| crystal | symmetry | case | functional | remark | result |
|---|---|---|---|---|---|
| gas-phase Ge(SiCl3)Cl3 fragmentation yielding GeCl3 and SiCl3 | - | - | r2SCAN-D4//ωB97X-D3(BJ) | not checked against measurements | bond cleavage energy at 0 K 2.67 eV |
| gas-phase dissociative ionization e⁻ + SnMe(OH) → Sn(OH) + CH3⁺ + 2 e⁻ | - | - | PBE0-D3(BJ)//ωB97X-D3(BJ) | not checked against measurements | thermochemical threshold at 0 K 12.40 eV |
| an isolated pair of neutral K and Xe atoms | - | lowest electronic state found, relative to the separate atoms | scalar-relativistic PBE0 | not checked against measurements | pair potential V(r) at r = 3.25 Å 0.202 eV; pair potential V(r) at r = 3.5 Å 0.106 eV; pair potential V(r) at r = 3.75 Å 0.058 eV |
| HfO2(001) (monoclinic, hydroxylated, 7.6 bridging OH/nm²) | - | band of the bend of OH bonded to two Hf (the 2nd highest in wavenumber of 3 such; one mode per cell) at the reacting site before the step O-H* + SiMe3(NMe2) → O-SiMe3* + HNMe2, in-plane cell area of 1.1 nm² | r2SCAN+rVV10 | such values missed their lab check in r2SCAN+rVV10 | harm. freq. 716 cm^-1; harmonic vibrational frequency upon H-to-D isotopic substitution 550 cm^-1 |
| gas-phase dissociative ionization e⁻ + CHCl=CHCl → CHClCCl + H⁺ + 2 e⁻ | - | parent molecule: (Z)-1,2-dichloroethylene | r2SCAN-D4//ωB97X-D3(BJ) | - | thermochemical threshold at 0 K 18.01 eV |
| single W adatom on 1 ML pseudomorphic Al/Ru(0001) | - | - | transition-state theory on r2SCAN+rVV10 | not checked against measurements; functionals disagree on its spin; the added element's arrangement is assumed | site-to-site jump frequency per path along the easiest direction at 25 °C 6.4e+07 s⁻¹; site-to-site jump frequency per path along the easiest direction at 100 °C 5.3e+08 s⁻¹; site-to-site jump frequency per path along the easiest direction at 250 °C 6e+09 s⁻¹; site-to-site jump frequency per path along the easiest direction at 400 °C 2.3e+10 s⁻¹ |
| cyclo[CH(SiCl2)CHCHCHCH]_ads → Cp_ads + SiCl2_ads on the Si-terminated (011) facet of RhSi (MnP prototype, cell axes b < a < c) | - | - | r2SCAN+rVV10//rev-vdW-DF2 | the same calculation in rev-vdW-DF2 missed its lab check | energy barrier for the surface reaction from the adsorbed initial state 1.11 eV |
| amorphous SiO2 with a surface F density of 4.1 nm⁻² | - | reaction RuO4 → RuO4* (with its Ru=O added across a bond of the surface's Si, which opens), A = 1.45 nm² per cell | ωB97M-V//r2SCAN+rVV10 | not checked against measurements; its electronic state is in doubt; one patch of a glass that a learned potential made; the product is barely a minimum; the slab has a lower form | ΔE, separated reactants → adsorbed products 0.69 eV |
| gaseous SiF2ClI | - | name: chlorodifluoroiodosilane | ωB97M-V without VV10//ωB97X-D3(BJ) | not checked against measurements | rotationally averaged electronic polarisability in the static limit 10.3 Å^3 |
| polar Pca2₁ phase of Hf0.5Zr0.5O2 with 6.25 cat.% La and compensating vacancies on 1.56% of O sites | - | ε = -1% (biaxial), (001) film, Hf15Zr15La2O63 SQS supercell, uniform P reversal, spacer and polar layers trading places | r2SCAN+rVV10 | - | transition-state volume per cation 33.72 Å^3; computed band-gap energy (at the transition state) 4.07 eV |
| freestanding (100)-oriented tetragonal Hf0.5Zr0.5O2 (P42/nmc) thin film with a thickness of 6 cation layers | - | 3.6 x 3.6 x 5.2 Å reference cell for hkl, interleaved Hf and Zr planes, uncovered surfaces | LDA on r2SCAN+rVV10 geometries | not checked against measurements | bulk energy difference ΔE, parent phase minus monoclinic (P21/c) phase 84.5 meV per cation |
| clean NiSi(010) surface (indexed in Pnma with b as the shortest axis) | - | surface Ni atom (bonded to 4 Si, and to C of the adsorbate; level with the adsorbate-free surface's top heavy atom) beside reacted EtCOOH (split into C3H5O (on Ni and Si) and OH (on Si)), coverage 0.89 × 10¹⁴ cm⁻² | PBEsol ΔSCF on r2SCAN+rVV10 geometries | its lab check passed, but had no case like this; the thin slab distorts; the surface is metastable, as it has a lower form; other products may be lower | Ni 2p3/2 core-level shift with respect to the substrate line -0.72 eV |
| Cu | Fm-3m | uniaxial strain ε_zz, z ⊥ (100), ε_xx = ε_yy = ε_xy = 0 | DFT-r2SCAN | past the first instability in r2SCAN | tensile Cauchy stress σ at a strain of 18% 22.6 GPa; tensile Cauchy stress σ at a strain of 21% 24.2 GPa; tensile Cauchy stress σ at a strain of 21.8% 24.6 GPa; tensile Cauchy stress σ at a strain of 22.5% 24.9 GPa; tensile Cauchy stress σ at a strain of 24% 25.4 GPa; tensile Cauchy stress σ at a strain of 27% 26.3 GPa |
| 4H-SiC | P63mc | Fe on C's site, 4H polytype, quasi-cubic (k) C site, charge +2, 2 unpaired electrons, Fe relaxed off the site, no free-carrier scattering, 1e20 defects/cm³, averaged over directions | HSE06 (partly with r2SCAN force constants) + T-matrix and Boltzmann transport | the same calculation in r2SCAN missed its lab check on dopants that give free carriers; the defect's scattering is probably a little low; leaves out scattering by the defect's spin or reorientation; may not be converged in the phonon mesh; from a small supercell, whose images affect the defect strongly | lattice contribution to the thermal conductivity at 200 K 274 W/m·K; lattice contribution to the thermal conductivity at 400 K 122 W/m·K; lattice contribution to the thermal conductivity at 600 K 84.9 W/m·K |
| thermal (plasma-free) ALD of Rh on Rh(111), Rh(CH2CHCH2)(CO)2 + O2 chemistry | - | doses: 10 Pa for 2 s then 100 Pa for 10 s, with 5 s purges | a mean-field microkinetic model on rev-vdW-DF2 (worse than guessing on published processes) | this model missed its lab check; the model has no sink for the precursor's carbon, so any that stays limits growth; no growth of Rh, with solid C favoured; that may be false, as this functional puts deposition too far uphill | net areal density of Rh atoms added per cycle at 100 °C 0.00 atoms/nm² |
| anatase TiO2 | - | iron-on-titanium substitution, charge -2, spin 2, about D2d symmetry, nucleus: O with 2 Ti at 1.87 to 1.88 Å and 1 Fe at 2.11 Å, 2.11 Å from the atom with the most spin, mean of 2 alike | DD-PBE0 on HSE06 geometries | - | isotropic part of the ¹⁷O hyperfine tensor -10.2 MHz; electron–nuclear dipolar coupling constant T for ¹⁷O (A∥ = A_iso + 2T) -2.09 MHz; oxygen-17 quadrupole coupling constant (QCC) 1.23 MHz; N↑ − N↓ in the atom's Voronoi cell 0.072 electrons |